{"formula": "Zn5S2SeTe2", "sg": "R3m, rhombohedral", "case": "+1.5% [1-100] uniaxial strain, lateral dimensions fixed", "xc": "HSE06 hybrid DFT", "⟨d_NN⟩ [Å]": 2.462, "shortest Te nearest-neighbour distance [Å]": 2.591, "longest Te–X distance (X = first-shell neighbor) [Å]": 2.667}
{"formula": "Ga4AlAs5", "sg": "R3m, rhombohedral", "case": "same cell size and shape as Ga4AlP5", "xc": "r2SCAN meta-GGA", "⟨d_NN⟩ [Å]": 2.362, "As-site bond length averaged over the 4 nearest neighbours [Å]": 2.363}
{"formula": "HfCu", "sg": "P4/nmm", "case": "on the lattice of HfPd", "xc": "r2SCAN meta-GGA", "⟨d_NN⟩ [Å]": 2.764, "Cu-site bond length averaged over the 14 nearest neighbours [Å]": 3.011}
{"formula": "Ag2Ga2S3Se", "sg": "R3m, rhombohedral", "case": "same cell size and shape as In2Ga2S3Se", "xc": "r2SCAN+D3(BJ)", "⟨d_NN⟩ [Å]": 2.375, "Ag-site bond length averaged over the 4 nearest neighbours [Å]": 2.471}
{"formula": "CoIrAg", "sg": "I4mm", "case": "on the lattice of CoNiAg", "xc": "r2SCAN meta-GGA", "⟨d_NN⟩ [Å]": 2.514, "Ir-site bond length averaged over the 12 nearest neighbours [Å]": 2.637}
{"formula": "trigonal Se", "case": "at 2 GPa", "xc": "r2SCAN+D3(BJ)", "remark": "doubtful: two programs disagree under rev-vdW-DF2", "⟨d_NN⟩ [Å]": 2.398, "shortest Se nearest-neighbour distance [Å]": 2.398, "longest Se–X distance (X = first-shell neighbor) [Å]": 2.398, "ΔV/V_0 [%]": -9.592}
{"formula": "NbPt3", "sg": "P4/mmm, tetragonal", "case": "same cell size and shape as MoPt3", "xc": "DFT (PBEsol)", "⟨d_NN⟩ [Å]": 2.735, "Nb-site bond length averaged over the 12 nearest neighbours [Å]": 2.744}
{"formula": "Al4PSb3", "sg": "P-4m2, tetragonal", "case": "same cell size and shape as Ga4PSb3", "xc": "r2SCAN meta-GGA", "⟨d_NN⟩ [Å]": 2.562, "Al-site bond length averaged over the 4 nearest neighbours [Å]": 2.585}